Computed values

[DFT-HSE06] Sc2ZnAl3 in P63/mmc (remark: without LO-TO splitting): highest optical phonon frequency at Γ = 436 1/cm
[DFT-r2SCAN] SnPb3S3Se in Pmmm (remark: without LO-TO splitting): highest optical phonon frequency at Γ = 204 1/cm
[DFT-r2SCAN] Ba2LaNbO6 in C2/m (remark: without LO-TO splitting): highest optical phonon frequency at Γ = 763 1/cm
[DFT-PBEsol] KSr2O6I in R-3 (remark: without LO-TO splitting): highest optical phonon frequency at Γ = 693 1/cm
[PET-OMat-S+D3(BJ) (machine-learned potential)] ordered Al0.25Sc0.25In0.5N in R-3m (remark: without LO-TO splitting): highest optical phonon frequency at Γ = 643 1/cm
[DFT-PBEsol] WNi2 in Immm (remark: without LO-TO splitting): highest optical phonon frequency at Γ = 269 1/cm
[DFT-HSE06] LaCoP in I41md, (001) in-plane biaxial strain of -0.8% (remark: without LO-TO splitting): highest optical phonon frequency at Γ = 316 1/cm
[DFT-PBEsol] Bi2SeO6 in Ccce (remark: without LO-TO splitting): highest optical phonon frequency at Γ = 825 1/cm
[PET-OMAD-S (machine-learned potential)] ilmenite cadmium metastannate (remark: without LO-TO splitting): highest optical phonon frequency at Γ = 588 1/cm
[PET-OMat-S (machine-learned potential)] Nb2WVC4 in Cm (remark: without LO-TO splitting): highest optical phonon frequency at Γ = 671 1/cm
[PBEsol+D3(BJ)] CsRb2P in Fm-3m (remark: without LO-TO splitting): highest optical phonon frequency at Γ = 127 1/cm
[DFT-r2SCAN] TaV3P2 in I4mm (remark: without LO-TO splitting): highest optical phonon frequency at Γ = 437 1/cm